DFT results

hydroxylated α-cristobalite SiO2(101) (single silanols, 4.9 OH/nm²), band of the Hf-O stretch of O bonded to C and Hf (mixed with the O-C stretch of CH3 bonded to O; 2 modes per cell) at the reacting site before the step O-Hf(OMe)3* → O-HfH(OMe)2* + H2C=O (earlier: Hf(OMe)4 monomer binds at O-H and loses OMe as MeOH), lateral cell size 1.6 nm² by PBEsol (remark: such values missed their lab check in r2SCAN+rVV10; less sure, as it couples to atoms that were held) -> intensity-weighted mean harmonic frequency 487 cm⁻¹